compound; symmetry; case; functional; electronic density of states near the Fermi level (within about 0.2 eV) [states/eV per atom]
RhIn2; Cmc2_1, #36; +3% uniaxial strain along [001]; MS-B86bl; 0.373